Within hybrid DFT (HSE06), Ag2CdO4 [P2/c] is found to have a calculated band gap of 1.34 eV.